Task: estimate the DFT (r2SCAN) result for La6CoSn2 [P-62m] (+0.75% biaxial strain in the (0001) plane).
Answer: lattice strain Δd/d0 of the (0001) planes -0.725 %

Q: What does hybrid DFT (HSE06) give for orthorhombic Sr2CaBi2 [Cmc2_1] (+3% biaxial strain in the (001) plane)?
A: The computed Eg is 0.3 eV.